Relaxed structures from a DFT study of Ni on Ga's site at the As core of the 30° Shockley partial in GaAs (F-43m)

They can include metastable forms and reference structures, such as a clean host or a free molecule. Learned potentials proposed many of the starting structures, and made any amorphous part.

The defect in the dipole's cell (As288Ga287Ni, charge +1, net moment 0.2 μB), relaxed in r2SCAN:
576
Lattice="21.4436 -19.6645 0.9696 20.3312 19.6645 -0.8532 0 0 16.0337" pbc="T T T"
As 12.493 9.406 -0.357
Ga 28.724 10.227 -0.292
As 17.192 6.132 -0.182
As 24.151 6.122 -0.153
Ga 19.514 6.939 -0.151
Ga 26.458 6.937 -0.206
As 19.486 9.394 -0.165
As 26.426 9.389 -0.213
Ga 14.827 10.214 -0.233
Ga 21.803 10.204 -0.161
As 14.855 12.676 -0.206
Ga 24.115 13.473 -0.156
As 21.913 2.85 -0.07
Ga 17.256 3.68 -0.115
Ga 24.218 3.669 -0.097
As 21.804 12.659 -0.126
Ga 17.186 13.487 -0.135
As 24.136 15.924 -0.079
Ga 22.023 0.397 0.046
As 17.254 15.945 -0.047
Ga 19.586 16.777 -0.023
As 12.93 -0.448 0.134
Ga 15.187 0.416 0.058
Ga 26.862 -2.861 0.24
Ga 12.974 -2.906 0.275
As 29.295 -6.945 0.407
As 31.642 -3.589 0.398
Ga 10.72 -6.276 0.471
Ga 31.622 -6.073 0.499
As 10.737 -3.859 0.469
As 8.39 -7.003 0.584
Ga 6.105 -2.923 0.678
Ga 33.997 -2.81 0.86
As 6.263 -0.486 0.945
Ga 3.998 0.416 1.035
As 41.23 -0.425 1.105
Ga 38.94 0.415 1.165
As 4.244 2.862 1.226
As 34.166 -0.368 1.287
Ga 6.629 3.571 1.35
As 6.66 6.069 1.414
Ga 34.49 3.75 1.506
As 34.528 6.192 1.538
Ga 8.984 6.912 1.572
Ga 11.326 10.247 1.622
As 9.43 -0.5 1.661
As 11.415 2.828 1.698
As 32.192 2.993 1.676
As 13.685 6.133 1.726
Ga 29.909 6.999 1.671
As 29.891 9.44 1.69
Ga 13.739 3.678 1.805
As 27.623 6.135 1.79
Ga 16.015 6.945 1.808
As 15.999 9.403 1.785
As 22.961 9.39 1.84
Ga 18.325 10.212 1.837
Ga 25.271 10.203 1.8
As 25.264 12.655 1.83
As 18.43 2.858 1.912
As 25.383 2.854 1.912
Ga 20.744 3.67 1.922
Ga 27.681 3.679 1.851
As 20.679 6.123 1.862
Ga 22.992 6.936 1.852
As 18.339 12.67 1.872
Ga 20.659 13.487 1.888
As 23.218 -0.422 2.049
As 30.044 -0.411 1.955
Ga 25.519 0.4 2.011
As 20.71 15.943 1.974
Ga 23.026 16.777 1.957
As 16.266 -0.413 2.108
Ga 11.686 0.41 2.051
Ga 18.568 0.408 2.068
As 18.736 -16.787 2.213
Ga 21.051 -15.958 2.181
As 21.042 -3.686 2.19
Ga 16.401 -2.867 2.212
Ga 23.356 -2.874 2.194
As 21.112 -13.503 2.258
Ga 16.5 -12.667 2.314
Ga 23.435 -12.689 2.272
As 16.504 -10.217 2.335
As 23.454 -10.232 2.296
Ga 18.814 -9.404 2.293
Ga 25.782 -9.425 2.342
As 18.79 -6.951 2.273
As 25.771 -6.966 2.312
Ga 14.153 -6.15 2.345
Ga 21.103 -6.14 2.26
As 14.107 -3.696 2.294
As 28.053 -3.683 2.287
Ga 30.372 -2.825 2.324
Ga 28.095 -6.14 2.383
Ga 9.511 -2.912 2.373
Ga 32.169 0.653 2.383
As 30.45 -10.271 2.492
Ga 11.874 -9.432 2.462
As 11.858 -6.987 2.486
As 32.792 -6.939 2.539
Ga 7.236 -6.199 2.605
As 7.242 -3.755 2.647
Ni 7.539 0.365 2.725
Ga 35.132 -6.153 2.756
As 35.19 -3.692 2.844
Ga 37.545 -2.89 2.934
As 2.836 -0.427 2.994
Ga 0.554 0.426 3.038
As 37.793 -0.435 3.151
Ga 35.509 0.368 3.253
As 7.829 2.627 3.357
As 35.619 2.857 3.463
Ga 10.149 3.562 3.643
As 10.16 6.058 3.607
Ga 33.38 6.994 3.561
Ga 31.085 3.847 3.69
As 31.052 6.263 3.679
Ga 12.489 6.923 3.707
As 12.491 9.401 3.654
Ga 28.736 10.23 3.715
As 14.922 2.858 3.849
As 28.843 2.86 3.843
As 17.189 6.127 3.828
Ga 26.466 6.949 3.799
As 19.491 9.397 3.842
As 26.433 9.402 3.794
Ga 14.823 10.217 3.778
Ga 21.81 10.216 3.847
As 14.844 12.683 3.806
Ga 24.137 13.504 3.848
As 21.917 2.853 3.935
Ga 17.251 3.671 3.897
Ga 24.221 3.67 3.91
As 24.16 6.125 3.854
Ga 19.512 6.94 3.858
As 21.822 12.676 3.88
Ga 17.177 13.488 3.878
As 24.197 15.969 3.922
Ga 22.058 0.401 4.043
Ga 28.914 0.378 3.98
As 17.234 15.946 3.973
Ga 19.562 16.777 3.991
As 19.761 -0.417 4.062
As 26.628 -0.425 4.058
Ga 15.031 0.411 4.073
As 22.192 -16.78 4.181
Ga 17.581 -15.961 4.232
Ga 24.529 -15.959 4.199
As 17.573 -3.688 4.212
As 24.532 -3.696 4.222
Ga 19.877 -2.87 4.184
As 12.694 -0.427 4.165
As 17.643 -13.503 4.302
As 24.592 -13.503 4.278
Ga 19.955 -12.683 4.268
Ga 26.931 -12.703 4.346
As 19.969 -10.226 4.295
Ga 15.35 -9.408 4.349
Ga 22.287 -9.413 4.295
As 15.326 -6.959 4.334
As 22.268 -6.957 4.274
Ga 24.59 -6.151 4.299
Ga 17.631 -6.14 4.278
Ga 12.922 -2.874 4.283
Ga 26.85 -2.87 4.256
As 13.049 -10.234 4.434
As 26.957 -10.237 4.36
As 29.299 -6.938 4.413
As 31.659 -3.586 4.402
Ga 29.287 -9.413 4.467
Ga 10.662 -6.114 4.466
Ga 31.629 -6.07 4.504
As 10.61 -3.627 4.457
As 8.383 -6.984 4.594
Ga 6.176 -2.807 4.662
As 6.423 -0.307 4.676
Ga 34.038 -2.846 4.854
Ga 32.254 0.649 4.866
Ga 4.087 0.431 4.964
As 41.157 -0.422 5.132
Ga 38.869 0.417 5.208
As 4.26 2.886 5.222
As 34.38 -0.432 5.282
Ga 6.638 3.66 5.263
As 6.655 6.127 5.381
Ga 34.511 3.755 5.484
As 34.537 6.195 5.545
As 32.23 2.975 5.64
Ga 8.989 6.928 5.567
Ga 11.328 10.255 5.63
As 11.394 2.794 5.728
As 13.679 6.117 5.741
Ga 29.904 7.008 5.709
As 29.89 9.446 5.709
Ga 13.726 3.655 5.825
Ga 27.672 3.683 5.829
As 27.618 6.139 5.798
Ga 16.009 6.938 5.816
As 15.998 9.398 5.791
As 22.961 9.391 5.847
Ga 18.324 10.209 5.843
Ga 25.27 10.205 5.808
As 25.257 12.658 5.841
As 18.437 2.858 5.918
As 25.377 2.854 5.921
Ga 20.749 3.67 5.928
As 20.682 6.124 5.868
Ga 22.995 6.937 5.856
As 18.343 12.667 5.876
Ga 20.663 13.489 5.891
Ga 23.035 16.788 5.942
As 16.287 -0.418 6.048
As 30.242 -0.353 5.95
Ga 18.583 0.407 6.037
Ga 25.483 0.399 6.049
As 20.719 15.947 5.97
As 23.192 -0.425 6.075
As 18.719 -16.784 6.225
Ga 21.036 -15.953 6.192
As 21.039 -3.687 6.204
Ga 16.402 -2.87 6.202
Ga 23.352 -2.877 6.206
As 21.106 -13.498 6.268
Ga 16.507 -12.664 6.32
Ga 23.429 -12.679 6.279
As 16.506 -10.214 6.347
As 23.454 -10.223 6.304
Ga 18.815 -9.404 6.304
As 18.788 -6.951 6.287
As 25.779 -6.954 6.319
Ga 14.157 -6.156 6.337
Ga 21.101 -6.141 6.272
As 14.108 -3.703 6.267
As 28.076 -3.662 6.292
Ga 30.401 -2.787 6.322
Ga 11.614 0.388 6.253
Ga 11.875 -9.432 6.433
Ga 25.783 -9.415 6.351
As 11.857 -6.988 6.418
Ga 28.106 -6.125 6.389
As 30.452 -10.26 6.497
As 32.79 -6.933 6.549
Ga 7.218 -6.176 6.607
Ga 9.52 -2.988 6.596
As 7.21 -3.722 6.668
Ga 35.128 -6.148 6.777
As 35.175 -3.687 6.88
As 2.864 -0.411 6.929
Ga 7.319 0.456 6.884
Ga 37.525 -2.877 6.956
Ga 0.579 0.427 7
As 9.495 -0.597 7.221
As 37.708 -0.416 7.208
Ga 35.411 0.444 7.342
As 7.762 2.857 7.32
As 35.601 2.904 7.484
Ga 10.149 3.605 7.644
As 10.157 6.085 7.614
Ga 33.373 6.998 7.566
Ga 31.088 3.729 7.677
As 31.072 6.182 7.677
Ga 12.488 6.936 7.714
As 12.495 9.409 7.661
Ga 28.719 10.238 7.717
As 28.816 2.883 7.841
As 17.196 6.134 7.835
Ga 26.458 6.939 7.809
As 26.426 9.392 7.801
Ga 14.829 10.216 7.785
As 14.856 12.678 7.811
Ga 29 0.438 7.915
As 21.913 2.85 7.946
As 14.95 2.855 7.857
Ga 17.262 3.682 7.903
Ga 24.219 3.669 7.92
As 24.152 6.123 7.863
Ga 19.516 6.942 7.866
As 19.488 9.397 7.851
Ga 21.805 10.209 7.855
As 21.805 12.665 7.889
Ga 17.186 13.489 7.882
Ga 24.114 13.483 7.859
As 24.137 15.937 7.932
As 26.699 -0.412 8.035
As 17.253 15.946 7.969
Ga 19.583 16.78 7.993
As 12.96 -0.455 8.14
As 19.719 -0.416 8.078
Ga 15.206 0.414 8.063
Ga 22.023 0.396 8.062
As 22.196 -16.779 8.179
Ga 17.58 -15.955 8.248
Ga 24.527 -15.947 8.192
As 17.557 -3.684 8.221
As 24.542 -3.688 8.228
Ga 19.864 -2.868 8.193
As 17.642 -13.498 8.314
As 24.591 -13.495 8.281
Ga 19.954 -12.68 8.281
Ga 26.929 -12.703 8.348
As 19.972 -10.224 8.305
Ga 22.289 -9.41 8.306
As 15.311 -6.956 8.343
As 22.274 -6.955 8.282
Ga 17.619 -6.138 8.287
Ga 24.596 -6.145 8.307
Ga 12.982 -2.914 8.29
Ga 26.862 -2.861 8.257
As 13.029 -10.216 8.439
As 26.956 -10.236 8.366
Ga 15.339 -9.409 8.358
As 29.296 -6.938 8.423
As 31.644 -3.586 8.414
Ga 29.286 -9.413 8.474
Ga 10.725 -6.295 8.471
Ga 31.624 -6.069 8.516
As 10.749 -3.887 8.466
As 8.384 -6.987 8.587
Ga 6.097 -2.884 8.711
As 6.138 -0.413 8.845
Ga 33.999 -2.808 8.879
Ga 3.901 0.448 8.994
As 41.222 -0.421 9.123
Ga 38.935 0.415 9.185
As 4.221 2.889 9.233
As 34.172 -0.366 9.309
Ga 6.585 3.689 9.307
As 6.64 6.145 9.404
Ga 34.491 3.751 9.524
As 34.528 6.194 9.556
Ga 8.985 6.931 9.583
Ga 11.329 10.255 9.639
As 11.429 2.813 9.706
As 32.193 2.993 9.694
As 13.69 6.133 9.742
Ga 29.907 7 9.683
As 29.889 9.441 9.698
As 9.571 -0.613 9.753
Ga 13.743 3.676 9.819
As 27.622 6.134 9.805
Ga 16.016 6.946 9.824
As 16 9.404 9.802
Ga 25.27 10.203 9.815
As 25.262 12.654 9.843
As 18.433 2.857 9.93
As 25.383 2.853 9.928
Ga 20.746 3.67 9.939
Ga 27.68 3.678 9.867
As 20.68 6.123 9.878
Ga 22.992 6.936 9.868
As 22.961 9.39 9.856
Ga 18.325 10.213 9.853
As 18.339 12.671 9.889
Ga 20.659 13.487 9.905
As 30.046 -0.41 9.972
Ga 25.518 0.4 10.028
As 20.71 15.944 9.989
Ga 23.025 16.775 9.967
As 16.275 -0.415 10.122
As 23.215 -0.424 10.067
Ga 11.757 0.397 10.072
Ga 18.573 0.407 10.083
As 18.732 -16.786 10.23
Ga 21.045 -15.954 10.197
As 21.041 -3.686 10.207
Ga 16.407 -2.868 10.227
Ga 23.356 -2.876 10.212
As 21.11 -13.5 10.276
Ga 16.501 -12.666 10.332
Ga 23.431 -12.682 10.29
As 23.453 -10.227 10.315
Ga 18.814 -9.405 10.312
As 18.789 -6.951 10.291
As 25.771 -6.962 10.329
Ga 21.103 -6.141 10.278
As 14.114 -3.703 10.308
As 28.053 -3.681 10.305
Ga 30.373 -2.823 10.341
As 16.503 -10.216 10.353
Ga 25.78 -9.42 10.36
Ga 14.155 -6.157 10.36
Ga 28.095 -6.138 10.4
Ga 9.551 -3.002 10.397
Ga 32.173 0.653 10.401
As 30.451 -10.257 10.508
Ga 11.876 -9.439 10.475
As 11.86 -6.998 10.495
As 32.794 -6.933 10.555
Ga 7.232 -6.195 10.615
As 7.246 -3.751 10.659
Ga 7.488 0.419 10.746
Ga 35.135 -6.149 10.774
As 35.194 -3.689 10.863
Ga 37.549 -2.888 10.953
As 2.83 -0.426 11
Ga 0.552 0.423 11.058
As 37.802 -0.435 11.177
Ga 35.515 0.369 11.277
As 7.798 2.824 11.297
As 35.62 2.859 11.482
Ga 10.172 3.587 11.634
As 10.165 6.073 11.618
Ga 33.378 6.996 11.579
Ga 31.085 3.849 11.706
As 31.05 6.265 11.694
Ga 12.492 6.932 11.72
As 12.495 9.407 11.67
Ga 28.736 10.222 11.725
As 17.189 6.127 11.844
Ga 26.464 6.947 11.815
As 26.431 9.398 11.809
Ga 14.826 10.221 11.794
As 14.848 12.686 11.823
As 14.927 2.856 11.865
As 28.843 2.86 11.86
Ga 17.251 3.672 11.913
Ga 24.22 3.668 11.927
As 24.159 6.123 11.87
Ga 19.511 6.938 11.875
As 19.489 9.394 11.859
Ga 21.806 10.209 11.864
As 21.815 12.666 11.896
Ga 17.18 13.49 11.896
Ga 24.129 13.483 11.866
As 24.18 15.941 11.936
Ga 28.914 0.378 11.997
As 21.916 2.851 11.953
As 17.239 15.948 11.991
Ga 19.569 16.777 12.009
As 19.759 -0.418 12.082
As 26.627 -0.425 12.075
Ga 15.055 0.41 12.095
Ga 22.056 0.399 12.062
As 22.188 -16.781 12.196
Ga 24.518 -15.952 12.213
As 17.573 -3.688 12.231
As 24.532 -3.698 12.241
Ga 19.876 -2.87 12.202
As 12.736 -0.437 12.188
Ga 17.582 -15.962 12.252
As 17.644 -13.503 12.322
As 24.589 -13.498 12.298
Ga 19.956 -12.684 12.29
As 19.969 -10.227 12.315
Ga 22.288 -9.414 12.317
As 22.268 -6.959 12.293
Ga 24.591 -6.154 12.321
Ga 17.629 -6.14 12.296
Ga 12.938 -2.886 12.3
Ga 26.85 -2.87 12.274
Ga 26.922 -12.69 12.369
As 26.955 -10.228 12.381
Ga 15.348 -9.408 12.367
As 15.324 -6.96 12.353
As 29.3 -6.935 12.431
As 31.661 -3.584 12.419
As 13.046 -10.231 12.454
Ga 29.288 -9.409 12.485
Ga 10.672 -6.146 12.485
Ga 31.63 -6.068 12.521
As 10.638 -3.672 12.481
As 8.384 -6.997 12.6
Ga 6.165 -2.904 12.713
As 6.401 -0.444 12.814
Ga 34.04 -2.845 12.872
Ga 32.254 0.65 12.885
Ga 4.092 0.414 12.959
As 41.183 -0.424 13.167
Ga 38.887 0.416 13.236
As 4.254 2.868 13.229
As 34.38 -0.431 13.301
Ga 6.606 3.663 13.307
As 6.654 6.125 13.401
Ga 34.511 3.756 13.502
As 34.536 6.197 13.564
Ga 8.99 6.926 13.585
Ga 11.328 10.254 13.646
As 11.387 2.792 13.734
As 32.229 2.977 13.658
Ga 29.903 7.007 13.725
As 29.889 9.445 13.725
Ga 13.72 3.654 13.834
Ga 27.672 3.683 13.846
As 13.677 6.117 13.754
As 27.618 6.139 13.815
Ga 16.008 6.937 13.832
As 15.997 9.397 13.808
Ga 25.268 10.195 13.825
As 18.435 2.857 13.936
As 25.376 2.853 13.938
Ga 20.747 3.668 13.946
As 20.68 6.121 13.885
Ga 22.992 6.932 13.874
As 22.959 9.385 13.864
Ga 18.324 10.208 13.86
As 25.256 12.643 13.858
As 18.344 12.667 13.893
Ga 20.665 13.487 13.909
As 30.242 -0.354 13.968
As 20.724 15.945 13.989
Ga 23.045 16.777 13.963
As 16.285 -0.418 14.08
As 23.191 -0.426 14.093
Ga 18.582 0.407 14.061
Ga 25.482 0.399 14.066
As 18.724 -16.785 14.245
Ga 21.042 -15.958 14.213
As 21.038 -3.687 14.223
Ga 16.404 -2.87 14.223
Ga 23.352 -2.877 14.224
Ga 11.624 0.385 14.246
As 21.11 -13.503 14.289
Ga 16.506 -12.663 14.338
Ga 23.433 -12.684 14.305
As 23.456 -10.228 14.326
Ga 18.814 -9.404 14.322
As 18.787 -6.951 14.305
As 25.781 -6.961 14.342
Ga 21.101 -6.141 14.29
As 14.112 -3.703 14.293
As 28.076 -3.664 14.309
Ga 30.401 -2.788 14.339
As 16.504 -10.214 14.365
Ga 25.787 -9.425 14.38
Ga 14.156 -6.156 14.358
Ga 28.107 -6.127 14.408
As 30.452 -10.262 14.514
Ga 11.873 -9.431 14.459
As 11.856 -6.986 14.452
As 32.79 -6.934 14.566
Ga 7.229 -6.224 14.63
Ga 9.525 -3.018 14.596
As 7.229 -3.79 14.696
Ga 35.129 -6.149 14.794
As 35.177 -3.688 14.898
Ga 37.527 -2.878 14.973
As 2.938 -0.427 14.972
Ga 0.628 0.416 15.039
Ga 7.35 0.401 14.955
As 9.524 -0.627 15.163
As 37.711 -0.417 15.225
As 7.761 2.819 15.329
Ga 35.413 0.444 15.359
As 35.602 2.903 15.501
As 10.153 6.076 15.63
Ga 33.372 6.999 15.585
Ga 10.144 3.594 15.658
Ga 31.086 3.73 15.694
As 31.07 6.183 15.695
Ga 12.484 6.931 15.728
Ga 28.999 0.439 15.932
As 14.94 2.855 15.873
As 28.815 2.884 15.858
As 19.719 -0.416 16.099
As 26.699 -0.412 16.052
As 22.208 -16.788 16.2
Ga 24.543 -15.972 16.218
As 17.557 -3.683 16.242
As 24.542 -3.689 16.246
Ga 19.863 -2.868 16.212
Ga 17.582 -15.957 16.266
As 17.642 -13.499 16.331
As 24.6 -13.515 16.304
Ga 19.954 -12.682 16.298
As 19.972 -10.225 16.322
Ga 22.29 -9.411 16.324
As 22.274 -6.956 16.299
Ga 17.618 -6.138 16.306
Ga 24.596 -6.145 16.325
Ga 26.944 -12.739 16.39
As 26.962 -10.263 16.396
Ga 15.337 -9.407 16.377
As 15.31 -6.955 16.364
As 13.027 -10.215 16.461
Ga 29.287 -9.421 16.494
